Calculated properties

When the (112̄0) facet of rhombohedral indium oxide (In₂O₃) (R3̄, #148) (8.3 Å film) is calculated with LDA (remark: doubtful: it includes the strain energy of another functional's geometry), the surface energy σ is 1.4 J/m².